Computed values

crystal	system	theory	remark	Sr–Te nearest-neighbour bond length for charge +1 [Å]	distance of the Sr atom from the lattice site, charge +1 [Å]	Sr–Te nearest-neighbour bond length for charge -1 [Å]	distance of the Sr atom from the lattice site, charge -1 [Å]
alpha-arsenic(III) telluride	strontium on the arsenic site, 4i Wyckoff site, 6 Te neighbours, mean distance 2.87 Å	r2SCAN+rVV10	this charge state isn't settled	3.23	0.79	3.15	0.20